Computed values

1. CoAsO4 (space group C2/m), at 2 GPa: B1WC calculated band gap E<sub>g</sub> 3.47 eV
2. tetragonal BaHgSbH (space group #129): GGA-PBEsol calculated band gap E<sub>g</sub> 0.00 eV